Computed values

Calculations on migration of the calcium interstitial in zircon (ZrSiO4) (path: the lowest for long-range travel along one line, charge +2) with HSE (remark: not checked against measurements) yield a migration energy ΔE_m of 0.09 eV, a volume of migration, defined as +∂E_m/∂p of -0.4 Å3, a rate of change of the diffusion barrier with equibiaxial tensile strain in the (001) plane of -8 meV/% and a change in migration barrier per unit tensile strain, uniaxial stress along [100] of -4 meV/%.
Calculations on migration of the molybdenum interstitial in Rh1 Si1 (Pnma) (axes b < a < c) with RPBE on r2SCAN geometries (remark: not checked against measurements) yield an E_m along [010] of 0.86 eV, an E_m (3D) of 1.37 eV, a dissolution energy of Mo at the rate-limiting saddle point (reference: bulk molybdenum) of 4.77 eV, an energy of the true interstitial relative to the lowest-energy configuration, in which it occupies a host site of 0.39 eV and an activation energy for migration as a true interstitial, with no stop on a host atom's site of 1.10 eV.
Calculations on Sc migration by the vacancy mechanism in Ti3SiC2 (P63/mmc) (on Si's site, paired with a vacancy of Si) with RPBE on r2SCAN geometries (remark: not checked against measurements; activation energies built on it missed their lab check) yield a barrier to migration parallel to the (001) plane of 0.89 eV and a highest saddle-point energy for solute jumps, relative to the most stable solute–vacancy pair of 0.89 eV.
Calculations on diffusion of the pair of substitutional As and a vacancy on Si sites in bulk fluorite CoSi2 with GGA-PBEsol (remark: not checked against measurements) yield an activation barrier for migration of 1.76 eV.